Computed values

Formula, Symmetry, System, Functional, Remark, Result
Ag32F, Pm-3m, treated as non-magnetic, r²SCAN, -, formation enthalpy -0.04 eV atom⁻¹
NiBe8Si7As12P4, P1, -, r²SCAN, the magnetic order is undecided, site magnetic moment (max.) 0.78 μB; magnetic polarization J 0.03 T; magnitude of the spin polarization at the Fermi level 48 %; E(lowest non-FM order) − E(FM) -16 meV per magnetic atom
TbGaSn2O7, P21/c, -, HSE06, 4f levels left out, computed band-gap energy 3.76 eV
Cs2Sb3Te6, C2/m, -, r2SCAN+rVV10, -, average volume per atom 40.3 Å^3/atom
Sr7Cu8MgO16, Cm, -, r2SCAN+U, -, site magnetic moment (max.) 0.54 μB; magnetic polarization J 0.00 T
NaTa3O8, C2/c, -, r²SCAN, -, self-trapped hole (STH) level above E_v 2.04 eV; E_ST(h⁺) 0.69 eV; O-site self-trapped hole (STH) level above the valence band edge 2.04 eV
Mg2Mn2Nb2O9, P-3c1, -, HSE06, -, formation enthalpy -2.61 eV atom⁻¹
Y8V7SiO32, I-4, -, B3LYP, the magnetic order is undecided, total magnetic moment per atom 0.02 μB/atom